Simulation summary

formula & space group & case & method & result \\
\hline
NbRh2Al & P4/mmm & - & PET-OMat-S (machine-learned potential) & atomic volume 15 Å³ per atom \\
Ta$_{3}$Ni$_{2}$ & I4/mmm, no. 139 & neutral tantalum vacancy defect (13-fold site), 25-site supercell & DFT-LDA & electronic density of states near the Fermi level (within about 0.4 eV) 0.880 states/eV per atom \\
Nb$_{3}$Ni & Pm-3n, no. 223 & iron substituting for nickel, 1 out of 8 & HSE & electronic density of states near the Fermi level (within about 0.4 eV) 0.726 states/eV per atom \\
Sr$_{2}$Au$_{4}$Al$_{3}$Ge & P-4m2, no. 115 & arsenic substituting for germanium, 1 out of 4 & PET-MAD-S 1.6 (machine-learned potential) & energy of substitution -0.1 eV \\